First-principles data

r2SCAN+U run on cesium iron oxide Cs3FeO4 (space group Imm2, no. 44) finished: mean atoms-in-molecules (AIM) basin volume for Cs = 35.2 Å³, mean atoms-in-molecules (AIM) basin volume for Fe = 8.7 Å³, mean atoms-in-molecules (AIM) basin volume for O = 18.1 Å³
r2SCAN+U run on Ni4(PO4)3 (space group I-42d, no. 122) finished: mean atoms-in-molecules (AIM) basin volume for Ni = 8.5 Å³, mean atoms-in-molecules (AIM) basin volume for P = 2.8 Å³, mean atoms-in-molecules (AIM) basin volume for O = 12.6 Å³
r2SCAN+rVV10 run on C12H15BrN2O2 (space group P21/m) finished: mean atoms-in-molecules (AIM) basin volume for C = 7.6 Å³, mean atoms-in-molecules (AIM) basin volume for H = 6.7 Å³, mean atoms-in-molecules (AIM) basin volume for O = 14.6 Å³, mean atoms-in-molecules (AIM) basin volume for N = 11.0 Å³, mean atoms-in-molecules (AIM) basin volume for Br = 32.4 Å³
r2SCAN meta-GGA run on Ta4FeB (space group P4/mcc) finished: mean atoms-in-molecules (AIM) basin volume for Ta = 15.5 Å³, mean atoms-in-molecules (AIM) basin volume for Fe = 14.3 Å³, mean atoms-in-molecules (AIM) basin volume for B = 11.7 Å³
r2SCAN+rVV10 run on C19H14BrNO5 (space group P2_1, no. 4) finished: mean atoms-in-molecules (AIM) basin volume for C = 9.4 Å³, mean atoms-in-molecules (AIM) basin volume for H = 6.3 Å³, mean atoms-in-molecules (AIM) basin volume for O = 16.2 Å³, mean atoms-in-molecules (AIM) basin volume for N = 6.1 Å³, mean atoms-in-molecules (AIM) basin volume for Br = 38.2 Å³
r2SCAN meta-GGA run on Y2PtZn (space group P21/m) finished: mean atoms-in-molecules (AIM) basin volume for Y = 16.6 Å³, mean atoms-in-molecules (AIM) basin volume for Pt = 32.7 Å³, mean atoms-in-molecules (AIM) basin volume for Zn = 24.5 Å³
r2SCAN meta-GGA run on magnesium palladium bismuth antimonide Mg2Pd4BiSb (space group R-3m, no. 166) finished: mean atoms-in-molecules (AIM) basin volume for Mg = 5.9 Å³, mean atoms-in-molecules (AIM) basin volume for Pd = 21.5 Å³, mean atoms-in-molecules (AIM) basin volume for Bi = 23.6 Å³, mean atoms-in-molecules (AIM) basin volume for Sb = 20.8 Å³
r2SCAN meta-GGA run on strontium gallium germanide SrGa2Ge2 (space group P-3m1, no. 164) finished: mean atoms-in-molecules (AIM) basin volume for Sr = 19.8 Å³, mean atoms-in-molecules (AIM) basin volume for Ga = 19.3 Å³, mean atoms-in-molecules (AIM) basin volume for Ge = 28.8 Å³